Simulation summary

When Hg3S6TaW2 (Amm2) (gap: HSE06, wavelength: 193, period: 100, width: 30, height: 150) is calculated with r2SCAN+rVV10, with independent particles, the thin-film refractive index (n) at λ = 193 nm is 2.04 and the film extinction coefficient at 193 nm is 1.94.
We ran r2SCAN, with independent particles on B3FeNi2 (Cmcm) (gap: HSE06, wavelength: 193, period: 100, width: 30, height: 150) and found that its thin-film refractive index (n) at λ = 193 nm is 2.19 and its film extinction coefficient at 193 nm is 1.87.
We ran r2SCAN with the gap of HSE06, with independent particles on Cd4I2Te3 (I-4m2) (gap: HSE06, wavelength: 193, period: 100, width: 30, height: 150) and found that its thin-film refractive index (n) at λ = 193 nm is 1.96 and its film extinction coefficient at 193 nm is 1.59.
When F2O5Sb4 (P21/c) (gap: HSE06, wavelength: 193, period: 100, width: 30, height: 150) is calculated with r2SCAN+D4 with the gap of HSE06, with independent particles, the thin-film refractive index (n) at λ = 193 nm is 2.09 and the film extinction coefficient at 193 nm is 1.03.
When ordered PtSe0.25S0.75 (P-42m) (gap: G0W0, wavelength: 193, period: 100, width: 30, height: 150) is calculated with r2SCAN with the gap of G0W0 from r2SCAN, with independent particles, the thin-film refractive index (n) at λ = 193 nm is 2.37 and the film extinction coefficient at 193 nm is 1.49.
We ran r2SCAN with the gap of HSE06, with independent particles on AlLiO8Sb4 (P-4b2) (gap: HSE06, wavelength: 193, period: 100, width: 30, height: 150) and found that its thin-film refractive index (n) at λ = 193 nm is 2.04 and its film extinction coefficient at 193 nm is 1.12.
We ran r2SCAN with the gap of HSE06, with independent particles on CdZn3Mn4S8 (P-4) (gap: HSE06, wavelength: 193, period: 100, width: 27, height: 150) and found that its thin-film refractive index (n) at λ = 193 nm is 2.25 and its film extinction coefficient at 193 nm is 1.18.